Crystal & Space group & System & Theory & Remark & Result \\
\hline
orthorhombic W$_{2}$Ru$_{5}$Co & Amm2 & - & GGA-PBEsol & - & density of states within about 0.4 eV of the Fermi level 0.918 states/eV per atom \\
monoclinic Ti$_{4}$RuNi$_{3}$Si$_{4}$ & Pm & neutral antisite Ru on the Ti sublattice ($\mathrm{Ru_{Ti}}$) (site 1 of 4), periodic cell with 24 atoms & HSE & - & density of states within about 0.4 eV of the Fermi level 0.412 states/eV per atom \\
tetragonal Pt$_{3}$NiAl$_{4}$ & P4/mmm & neutral Pt vacancy ($\mathrm{V_{Pt}}$) (14-fold site), periodic cell with 32 atoms & r2SCAN+rVV10 & - & density of states within about 0.4 eV of the Fermi level 0.341 states/eV per atom \\
rhombohedral IrPd$_{3}$Al$_{4}$ & R3 & Si dopant on an Al site ($\mathrm{Si_{Al}}$) (next to 6 Al, 2 Ir and 5 Pd), 1 out of 16 & HSE & - & density of states within about 0.4 eV of the Fermi level 0.294 states/eV per atom \\
TaWSe4 & P-6m2 & neutral Se-on-W antisite, 24-atom cell & r²SCAN & - & density of states within about 0.4 eV of the Fermi level 0.470 states/eV per atom \\
monoclinic RhNiCu$_{2}$Al$_{4}$ & C2 & Fe dopant on a Ni site ($\mathrm{Fe_{Ni}}$), 1 out of 4 & r2SCAN+rVV10 & - & density of states within about 0.4 eV of the Fermi level 0.312 states/eV per atom; spin polarisation near the Fermi level -1.15 %; net spin moment of the cell 1.387 μB; largest spin moment on one atom 1.649 μB \\
Rh2AgSi & P4/mmm & - & HISS & - & density of states within about 0.4 eV of the Fermi level 0.312 states/eV per atom \\
Hf3TaRu2 & P4/mmm & Na substituting for Hf (13-fold site), 1 in 12 & GGA-PBEsol & - & density of states within about 0.4 eV of the Fermi level 0.634 states/eV per atom \\
Y2Ni2Si & C2/m & - & MS-B86bl & - & density of states within about 0.4 eV of the Fermi level 0.671 states/eV per atom \\
tetragonal Sr$_{2}$MgIr$_{4}$Ge$_{3}$ & P$\bar{4}$m2 & Li dopant on a Mg site ($\mathrm{Li_{Mg}}$), 1 out of 4 & HSE & - & density of states within about 0.4 eV of the Fermi level 0.287 states/eV per atom \\
monoclinic Sn$_{2}$Ge$_{3}$C & Cm & neutral Ge vacancy ($\mathrm{V_{Ge}}$) (next to 1 C), periodic cell with 30 atoms & SOGGA & doubtful: the average over energy may be far from the value at the Fermi level itself, and can even change the other way & density of states within about 0.4 eV of the Fermi level 0.240 states/eV per atom \\
cubic MoNi$_{5}$ & F$\bar{4}$3m & Re dopant on a Mo site ($\mathrm{Re_{Mo}}$), 1 out of 4 & GGA-PBEsol & - & density of states within about 0.4 eV of the Fermi level 1.071 states/eV per atom \\
orthorhombic V$_{6}$AlFeN$_{2}$ & Amm2 & - & GGA-PBEsol & - & density of states within about 0.4 eV of the Fermi level 0.887 states/eV per atom; shear modulus (Hill average) 89.80 GPa; Young's modulus (Hill average) 237.8 GPa; highest zone-centre vibration of the computed cell 647.4 cm⁻¹; energy of mixing from V3FeN and V3AlN in the Cmcm structure 10.10 meV/atom; Poisson's ratio (Hill average) 0.324 \\
trigonal WTi$_{2}$C$_{2}$Si & P3m1 & - & HSE & doubtful: the cell isn't fully relaxed & density of states within about 0.4 eV of the Fermi level 0.302 states/eV per atom \\
tetragonal CdSn$_{4}$Te$_{5}$ & I4/m & - & SOGGA & doubtful & density of states within about 0.4 eV of the Fermi level 0.199 states/eV per atom \\
triclinic Zr$_{2}$Mo$_{2}$C$_{3}$ & P$\bar{1}$ & Cl dopant on a C site ($\mathrm{Cl_{C}}$) (next to 3 Mo and 3 Zr), 1 out of 15 & r²SCAN & - & density of states within about 0.4 eV of the Fermi level 0.424 states/eV per atom \\
monoclinic La$_{5}$TlSe$_{3}$S & Cm & - & SOGGA & - & density of states within about 0.4 eV of the Fermi level 0.496 states/eV per atom; energy of mixing from La5TlSe4 and La5TlS4 in the I4/m structure 4.191 meV/atom \\
tetragonal Y$_{2}$Ni$_{4}$CuAs$_{3}$ & P$\bar{4}$m2 & neutral native Y interstitial ($\mathrm{Y_{i}}$), periodic cell with 30 atoms & HSE & - & density of states within about 0.4 eV of the Fermi level 0.327 states/eV per atom \\
tetragonal Ba$_{2}$AgIn$_{3}$Sn$_{4}$ & P$\bar{4}$m2 & - & HSE12s & - & density of states within about 0.4 eV of the Fermi level 0.308 states/eV per atom \\
cubic Mo$_{6}$SnPb & Pm$\bar{3}$ & - & AM05 & - & density of states within about 0.4 eV of the Fermi level 0.611 states/eV per atom \\
tetragonal MgZrGa$_{6}$ & P4/mmm & - & WC & - & density of states within about 0.4 eV of the Fermi level 0.366 states/eV per atom \\
trigonal Sn$_{3}$Si$_{5}$ & P3m1 & neutral Si vacancy ($\mathrm{V_{Si}}$) (site 4 of 5), periodic cell with 32 atoms & DFT-LDA & doubtful & density of states within about 0.4 eV of the Fermi level 0.245 states/eV per atom \\
monoclinic SrCa$_{5}$Ag$_{6}$ & P2/m & neutral Ag vacancy ($\mathrm{V_{Ag}}$) (next to 6 Ag, 6 Ca and 2 Sr), periodic cell with 24 atoms & BEEF-vdW & - & density of states within about 0.4 eV of the Fermi level 0.709 states/eV per atom \\
BaHf3N4 & P63/mmc & Cl substituting for N (3-fold site), 1 in 24 & GGA-PBEsol & - & density of states within about 0.4 eV of the Fermi level 0.274 states/eV per atom \\